At the PBE0-D3(BJ)/SMD//B3LYP-D4 with no outer waters level, the aqueous conversion of [MoO2(C6H4O2)(OH)(H2O)]⁻ (distorted octahedral, singlet, ligand bound by 2 phenolic O) to [MoO2(C6H4O2)(OH)]⁻ (square pyramidal, singlet, ligand bound by 2 phenolic O) (balanced by liquid water; ligand, in any protonation state: catecholate) (remark: not checked against measurements) shows a ΔG° at 25 °C of -13.4 kJ/mol.

According to r2SCAN+rVV10, the band of the bend of OH bonded to Si (2 modes per cell) at the reacting site after the step O-H* + Si(nPr)(OMe)3 → O-Si(nPr)(OMe)2* + MeOH on a-SiO<sub>2</sub> surface at a coverage of 4.1 OH/nm² (cell area 1.5 nm²) (remark: one small patch, and a learned potential made the glass; the product may have lower forms) has a share of the assigned vibration in the band of 51 %.

At the r2SCAN level, an unsupported 1.75-nm-thick nanosheet with (100) faces, made of cubic CoSi [P2<sub>1</sub>3] (32 atomic layers, both surfaces Co/Si-terminated and cleaved 0.87 Å above the next Co/Si layer) (remark: not checked against measurements; magnetic here, unlike the bulk, perhaps spuriously) shows an excess energy with respect to bulk at 0 K of 0.153 eV per atom and an effective surface energy γ<sub>eff</sub> at 0 K (excess energy per nominal area) of 2.04 J/m2.

According to r2SCAN-D4//ωB97X-D3(BJ), the gas-phase dissociative electron attachment e⁻ + MoO2Cl(OEt) → MoO2(OEt) + Cl⁻ (remark: not checked against measurements) has a thermodynamic threshold energy at 0 K of 0.88 eV.

According to TASK on r2SCAN geometries, β-Ga2O3 (C2/m) with Ce on 2.5% of the Ga sites (9.5×10²⁰ cm⁻³) (periodic array of neutral dopants, site beside 6 O, at the undoped r2SCAN lattice, no spin-orbit coupling) (remark: the same calculation in HSE06 missed its lab check; dopant states pin the Fermi level, so the carrier count is an estimate) has a Burstein–Moss shift of the undoped host at the same electron concentration in the rigid-band approximation of 0.447 eV, a rigid-band electron optical effective mass of the undoped host at equal carrier density of 0.357 m_0 and an unscreened ħω_p (undoped host, rigid bands, same electron concentration) of 0.978 eV.

At the ωB97M-V//ωB97X-D3(BJ) level, the gas-phase dissociative ionization e⁻ + GaCl2(OMe) → GaCl2 + OCH3⁺ (rearranged) + 2 e⁻ (remark: not checked against measurements) shows a thermodynamic threshold energy at 0 K of 10.75 eV.

According to ωB97M-V//PBE0-D3(BJ), gaseous Rh(iPr-amd)(CO)2 (iPr-amd: N,N'-diisopropylacetamidinato) has a spin multiplicity 2S+1 of the electronic ground state of 1.

According to RPBE on PBEsol geometries, Ge on W's site at the 1/2⟨111⟩ edge dislocation in W [Im-3m] (Burgers vector 1/2⟨111⟩, line along ⟨112⟩, glide plane (110), one defect per 7.7 Å of line) (remark: the same calculation in r2SCAN missed its lab check) has a binding energy to the dislocation (positive = attractive) of 1.21 eV.

At the r2SCAN level, H at an interstitial site near the interface between HfO<sub>2</sub>/SiO<sub>2</sub> and strained Si<sub>0.75</sub>Ge<sub>0.25</sub>(001) (in-plane lattice parameter of Si) (1.0 Å into the Si0.75Ge0.25 from interface 1, the upper (001) face of Si0.75Ge0.25 against SiO2, bonded to 2 Si at charge +1, bonded to 1 Si at charge -1, Fermi level at the VBM of Si0.75Ge0.25, against H2 molecules) (remark: one site in one model; not checked against measurements) shows a defect formation energy E<sub>f</sub> for q = +1 of 0.94 eV.

According to ωB97X-D3(BJ), the gas-phase abstraction Rh(EtCp)(chd) + H → Rh(cyclo[C(CH2CH2)CHCHCHCH])(chd) + H2 (chd: 1,3-cyclohexadiene) has an entropy change of the reaction at 298 K and 1 bar of 23.8 J/(mol K) and a ΔZPE of reaction of -13.4 kJ/mol.

At the r2SCAN on HSE06 geometries level, a vacancy of Hf in HfZrO4 [Pc] (polar orthorhombic phase, Hf and Zr in alternate (001) planes, charge -3, spin 1/2, about C1 symmetry, nucleus: Zr with 7 O at 2.03 to 2.31 Å, 4.14 Å from the atom with the most spin) (remark: this charge is never the stable one; the isotropic part is numerically unsure by about 3 MHz; the isotropic part lacks core polarization; in a test radical the isotropic part was over 25% off the all-electron value) shows a ⁹¹Zr Fermi contact term A<sub>iso</sub> of -16.0 MHz.

At the r2SCAN+rVV10 on rescaled rev-vdW-DF2 geometries level, Sb in place of one Ir atom in the top plane of the stepped Ir(211) surface (remark: the same calculation in rev-vdW-DF2 missed its lab check on pure metals) shows a Sb-on-Ir defect formation energy E<sub>f</sub> (chemical potentials: gas-phase SbH<sub>3</sub> − 3/2 H<sub>2</sub> for Sb, elemental solid for Ir) of -3.93 eV and an E<sub>segr</sub> from a like site at 4.6 Å depth to this site (negative if exothermic) of -3.87 eV.

According to r2SCAN, a Ga atom (bonded to 4 O; 2.46 Å from the defect) at interstitial H (charge +1; as a hydroxyl; nearest metals Ga at 2.5 Å, Ga at 2.5 Å, Zn at 2.6 Å, In at 2.9 Å and In at 3.2 Å) in InGaZnO<sub>4</sub> (amorphous, low density, 4.75 g/cm³) (remark: such values missed their lab check; a learned potential made the glass; the structure isn't a minimum in HSE06) has a ⁷¹Ga quadrupole coupling constant (C_Q) of -13.9 MHz and an EFG asymmetry parameter η of 0.21.

According to HISS, substitutional N on the O site in amorphous In-Ga-O (In:Ga = 1:5) (on a threefold-coordinated O site with Ga neighbors at 1.85, 1.90 and 1.91 Å in the pristine host) (remark: a learned potential made the glass; not checked against measurements, and a related check on crystals missed; one site in one model) has a (+/-) thermodynamic transition level below the conduction band edge of 2.11 eV and a (+/-) thermodynamic transition level above the valence band edge of 2.16 eV.

At the r2SCAN+rVV10 level, the tetragonal (P42/nmc) phase of Hf<sub>0.5</sub>Zr<sub>0.5</sub>O<sub>2</sub> with cation-site La on 6.25% of cation sites and anion-site F on 3.12% of anion sites (fully relaxed, single Hf<sub>15</sub>Zr<sub>15</sub>La<sub>2</sub>O<sub>62</sub>F<sub>2</sub> SQS) shows a volume per cation of 34.10 Å^3.

According to PBEsol on r2SCAN geometries, slip by 1/2[1-10] on (111) in AlP [F-43m] (in the shuffle set) (remark: not checked against measurements) has a γ<sub>usf</sub>, relaxed parallel as well as perpendicular to the slip plane of 1027 mJ/m².

At the HSE06-D3//r2SCAN+rVV10 level, MeOH adsorbed on fluorinated anatase TiO2(101), with 5.2 terminal F and 5.2 bridging F per nm² (coverage 0.86 per nm², intact) (remark: not checked against measurements) shows an adsorption energy (negative if bound) of -0.45 eV.

At the PBEsol ΔSCF on r2SCAN+rVV10 geometries level, a C atom (in C5H9O2; bonded to 3 H and C; one of 2 alike) of reacted acetylacetone (enol) (turned into C5H9O2 (with H from the slab, on Si)) on hydrogen-terminated silicon (111) with one hydrogen atom on each outermost silicon atom (areal coverage of 0.87 per square nanometer) (remark: not checked against measurements; other products may be lower) shows a C 1s core-level shift (CLS) referenced to the C atom bonded to 3 H and one C, 1.50 Å from the adjacent heavy atom, in an isolated acetylacetone molecule of -1.52 eV.

At the r2SCAN level, the scandium-vacancy pair (Sc<sub>Ga</sub>–V<sub>Ga</sub>) in wurtzite GaN [P6<sub>3</sub>mc] (net magnetization 3 μB (q = 0), 2 μB (q = -1)) (remark: the spin is unsure; such barriers missed their lab check, and real ones can be far lower) shows an activation barrier for capture of an electron at charge 0, Marcus model of 0.79 eV and a Marcus hole-capture barrier, q = -1 of 0.13 eV.

At the ωB97M-V//ωB97X-D3(BJ) level, the gas-phase dissociation TiCl2(OtBu) → TiCl(OtBu) + Cl (remark: not checked against measurements) shows a bond dissociation energy at 0 K of 4.72 eV.

According to DD-PBE0 on HSE06 geometries, a silicon-for-aluminum substitution in 2H-AlN (charge 0, spin 1/2, about Cs symmetry, nucleus: Al with 4 N at 1.88 to 1.95 Å, 2.85 Å from the atom with the most spin, mean of 2 alike) (remark: this charge is never the stable one; the isotropic part lacks core polarization) has a ²⁷Al Fermi contact coupling A<sub>iso</sub> of 10.0 MHz and a ²⁷Al dipolar hyperfine coupling b (A<sub>∥</sub> = a<sub>iso</sub> + 2b) of 8.15 MHz.

According to ωB97M-V//PBE0-D3(BJ), the gas-phase reaction SiH2(NHtBu)2 → SiH(NHtBu) + tBuNH2 (remark: not checked against measurements) has an enthalpy change of the reaction at 298 K of 207.4 kJ/mol, a Gibbs free energy of reaction at 298 K and 1 bar of 154 kJ/mol, a Gibbs free energy of reaction at 500 K and 1 bar of 115 kJ/mol and a Gibbs free energy of reaction at 700 K and 1 bar of 77 kJ/mol.

At the ωB97M-V with measured sublimation enthalpies and rev-vdW-DF2's formation energy of the solid level, the reaction Ni(acac)2(g) + 4 SiH2Cl2(g) → NiSi2(s) + 2 CH3C(O)CHCCH2(g) + 2 SiCl2(g) + H2(g) + 4 HCl(g) + 2 H2O(g) (acac: acetylacetonate) (remark: this method missed its lab check) shows a ΔH<sub>rxn</sub>(298 K) of 7.67 eV.

According to B2GP-PLYP-D3(BJ)//ωB97X-D3(BJ), gas-phase VO(OH)<sub>3</sub> fragmentation yielding VO(OH)<sub>2</sub> and OH (remark: not checked against measurements) has a bond dissociation energy at 0 K of 4.37 eV.

According to LAK on r2SCAN geometries, an In atom (bonded to 5 O; 2.83 Å from the defect) at an O vacancy holding two H (charge +2; as one H on metal and a hydroxyl; the missing O was bonded to 2 In, 1 Ga and 1 Zn; nearest metals Ga at 1.8 Å, In at 2.2 Å, Zn at 2.5 Å, In at 2.5 Å and In at 3.6 Å) in amorphous oxide with a metal composition of In:Ga:Zn = 2:3:1 (remark: such values missed their lab check, which had only other elements; a learned potential made the glass) has an indium-115 quadrupolar coupling C_Q of 284 MHz.

At the RPBE-D3//r2SCAN+rVV10 level, BuPO3H2 adsorbed on bare monoclinic WO3(001) (not dissociated, surface concentration 0.92E14 cm-2) (remark: not checked against measurements) shows an adsorption energy (negative if bound) of -1.83 eV.

At the r2SCAN on HSE06 geometries level, a copper-for-zinc substitution in zincite (ZnO) (charge +1, spin 1, about C1 symmetry, nucleus: O with 1 Cu at 1.91 Å and 3 Zn at 1.99 to 2.02 Å, 1.91 Å from the atom with the most spin) (remark: in a test radical the isotropic part was over 25% off the all-electron value) shows a ¹⁷O A<sub>iso</sub> of -10.2 MHz and a ¹⁷O anisotropic HFCC A<sub>aniso</sub> (A∥ = A<sub>iso</sub> + 2A_aniso) of 5.16 MHz.

According to r2SCAN+rVV10, a free-standing ZrO<sub>2</sub> slab (parent phase: monoclinic P21/c, orientation: (011), cation layers: 8) (pristine surfaces, 2D lattice optimized, areas of the initial as-cut cell) (remark: the same calculation in HSE06 missed its lab check; the k-mesh can miss a band edge) has an ionisation energy I from bulk E<sub>v</sub> (mean of top and bottom faces) of 6.46 eV.

At the transition-state theory on r2SCAN+rVV10 level, one HCl molecule in borophosphosilicate glass with three B and two P to 14 Si (modelled as Si28B6P4O75) (at one cell's bottleneck, in a ring of 5 Si, 1 B, 1 P and 7 O atoms, centred 2.17 Å from the nearest atom of the undisturbed glass, closest contact H to O 1.82 Å) (remark: not checked against measurements; the glass is a bond-switching model; may hold only below about 10^4 Pa; for the intact gas, which may also react with the glass; uncertain by an order of magnitude or more; a real film may be far more permeable) shows a log10 of that cell's dilute-gas permeability in mol/(m s Pa) at 25 °C of -32.2.

According to HSE06 on r2SCAN geometries, an O atom (bonded to 1 In, 2 Ga and 1 Zn at 1.88 to 2.11 Å) in amorphous oxide with a metal composition of In:Ga:Zn = 1:1:2 (melt-quench model no. 4, without defects) (remark: such values missed their lab check; a learned potential made the glass) has a ¹⁷O quadrupolar coupling constant C_Q of 3.37 MHz.

According to r2SCAN+rVV10, a C atom (bonded to H, 2 C and Ru; C-C 1.43 to 1.52 Å, C-Ru 2.16 Å; one of 2 alike) of gaseous (benzene)(1,3-cyclohexadiene)ruthenium (Ru(C6H6)(chd)) (single molecule in vacuum) has a C–H bond length of 1.09 Å.

According to scalar-relativistic Hartree-Fock, an isolated pair of neutral Kr and Rh atoms (lowest electronic state found, relative to the separate atoms) (remark: not checked against measurements) has a two-body interaction energy at 0.3 Å separation of 9892.3 eV, a two-body interaction energy at 0.35 Å separation of 6653.8 eV, a two-body interaction energy at 0.4 Å separation of 4717.1 eV, a two-body interaction energy at 0.45 Å separation of 3352.0 eV, a two-body interaction energy at 0.5 Å separation of 2391.5 eV and a two-body interaction energy at 0.6 Å separation of 1320.4 eV.